Calculated properties

An O atom (bonded to 2 In and 1 Ga at 1.82 to 2.13 Å) in underdense amorphous InGaZnO<sub>4</sub> of density 5.24 g/cm³ (pristine structure from quench run 7) was studied in r2SCAN with semicore states (remark: such values missed their lab check; a learned potential made the glass), where its quadrupole coupling C_Q of ¹⁷O equals 4.44 MHz.